{"compound": "amorphous oxide of In and Zn in the atomic ratio 1:2", "system": "O atom (bonded to 2 In and 2 Zn; to 1 In and 3 Zn without the defect; 2.56 Å from the defect) at interstitial H (charge +1; as a hydroxyl; nearest metals Zn at 2.3 Å, Zn at 2.4 Å, Zn at 2.5 Å, In at 2.6 Å and Zn at 2.7 Å)", "method": "DFT-r2SCAN", "remark": "such values missed their lab check; a learned potential made the glass; includes a lasting rearrangement of the glass; the sign means little, as η is near 1", "quadrupole coupling C_Q of ¹⁷O [MHz]": 0.97, "field-gradient asymmetry η": 0.96}
{"compound": "aqueous cleavage of the Si-O bond of Si(OSiH3)2(O⁻)-OSiH3 (a cluster model of SiO2 in an alkali) by HF", "system": "associative pathway, 3 additional explicit waters, etchant concentration 1 mol/L", "method": "LC-ωPBE-D3(BJ)/SMD//B3LYP-D4", "remark": "this method missed its lab check; the change with temperature is unreliable", "log10 of the Eyring rate per bond in s⁻¹ (80 °C, 1 mol/L of etchant)": 4.3}
{"compound": "monolayer Ga2SSe2 in the α-In2Se3 structure with atomic sequence S–Ga–Se–Ga–Se from bottom to top", "system": "reversed state with the fourfold cation uppermost, in-plane lattice held at the polar value, polar state having the fourfold cation beneath", "method": "DFT (LDA)", "remark": "not checked against measurements", "valence band maximum relative to the vacuum above [eV]": -4.963, "conduction band minimum relative to the vacuum above [eV]": -3.747}
{"compound": "bare rutile SnO2(110)", "system": "ordered monolayer of the thiol C7H8S (R-SH → RS* + H*, R = benzyl, H* on a surface anion), 2-molecule cell, 3.11 molecules/nm²", "method": "BEEF-vdW on rev-vdW-DF2 geometries", "remark": "not checked against measurements; sensitive to the slab's thickness", "reaction energy per molecule (from the uncoated surface and the gas, negative if favourable) [eV]": -1.71}
{"compound": "HCl-covered 4H-SiC(11-20) (14.9 HCl per nm², starting from the bare surface)", "system": "1.07 nm² surface cell", "method": "r2SCAN+rVV10", "remark": "a rebuilt layer, which a real surface needn't reach", "mean Bader charge before the modification (surface Si bonded to 1 Cl of the added atoms) [e]": 2.79, "mean Bader charge after the modification (surface Si bonded to 1 Cl of the added atoms) [e]": 2.93, "mean length of the intact back bonds to C before the modification (surface Si bonded to 1 Cl of the added atoms) [Å]": 1.827, "mean length of the intact back bonds to C after the modification (surface Si bonded to 1 Cl of the added atoms) [Å]": 1.863}
{"compound": "oxidation of the Si–Ge bond in Si(GeH3)3-GeH3 (a cluster model of SiGe) by aqueous H2O2 in the presence of HF", "system": "3 additional explicit water molecules, 1 M preassociated etchant, single-step oxidation", "method": "LC-ωPBE-D3(BJ)/SMD//B3LYP-D4", "remark": "this method missed its lab check; ωB97M-V's barriers for Ge and SiGe are far above those from measured etch rates", "Gibbs energy barrier at 25 °C (largest rise from the reactants or any minimum reached first) [kJ/mol]": 172.2, "log10 of the Eyring rate per bond in s⁻¹ (25 °C, 1 mol/L of preassociated etchant)": -17.4}
{"compound": "indium monophosphide (InP)", "space_group": "F-43m, cubic", "system": "Ge_P at the In core of the 90° Shockley partial dislocation, Burgers vector 1/6⟨112⟩, line along ⟨110⟩, glide plane (111), core structure: glide set, with the double-period reconstruction, one defect per 16.7 Å of line", "method": "HSE06 on r2SCAN geometries", "remark": "not checked against measurements", "most stable charge state (at the core, Fermi level 64% of the way up the gap) [e]": 1, "most stable charge state (in the bulk, Fermi level 64% of the way up the gap) [e]": -1, "transition level above the bulk valence band (0/-1, in the bulk) [eV]": 0.22}
{"compound": "Pt replacing one Si atom near the interface of the SiO2/Si(001) stack after H addition", "system": "in the silicon, 3.6 Å away from interface 1", "method": "DFT-HSE06", "remark": "one site in one model; not checked against measurements", "binding energy (positive if bound) relative to a free H atom (charge +1 before and after) [eV]": 2.53, "binding energy (positive if bound) relative to a free H atom (charge 0 before and after) [eV]": 2.25, "binding energy (positive if bound) relative to a free H atom (charge -1 before and after) [eV]": 2.53, "binding energy (positive if bound) relative to a free H atom (charge -2 before and after) [eV]": 2.40, "binding energy (positive if bound) relative to a free H atom (Fermi level at the VBM of Si) [eV]": 2.47, "binding energy (positive if bound) relative to a free H atom (Fermi level at mid-gap of Si) [eV]": 2.27}